Simulation summary

Calculations on Zr4AgCu (P4/mmm) with EAM (force field) (remark: doubtful: it relaxed to a cell whose proportions differ from the given one's by over 8%) yield a VRH shear modulus G of 32.97 GPa, an isotropic Young's modulus in the Voigt–Reuss–Hill (VRH) scheme of 89.76 GPa, an elastic stiffness coefficient c11 of 124.4 GPa, an elastic stiffness coefficient c12 of 90.43 GPa, an elastic stiffness coefficient c13 of 104.5 GPa and an elastic stiffness coefficient c33 of 131.4 GPa.

Calculations on YSi2 (P6/mmm) (+3.6% shear strain between [0001] and [1-100]) with TPSS yield an electronic DOS in a window of about ±0.2 eV centered on the Fermi energy of 0.568 states/eV per atom and a ⟨vF⟩ of 7.166 10⁵ m/s.

With TPSS, we obtain for tetragonal Hf2WSb (P4/mmm) an electronic DOS in a window of about ±0.2 eV centered on the Fermi energy of 0.714 states/eV per atom and a ⟨vF⟩ of 4.191 10⁵ m/s.

Calculations on Al3As2Sb (Pmn21) with HSE06 yield a me* of 0.32 m_0.

Calculations on Na2HOBr (P21/m) with r²SCAN+D3(BJ) yield a formation energy per atom of -1.68 eV/atom.

Calculations on hexagonal BaMgAs2 (P-6m2) with GGA-PBEsol (remark: without LO-TO splitting) yield a highest optical phonon frequency at Γ of 239 1/cm.

With LDA, we obtain for NiAs-type MgO (P63/mmc) a theoretical min. direct gap of 4.658 eV. In the lab, MgO (Fm-3m) shows a band gap of 7.7 eV (direct, optical).

With Hartree-Fock, we obtain for cubic Cs2MgCdBr6 (Fm-3m) a theoretical Eg of 9.80 eV.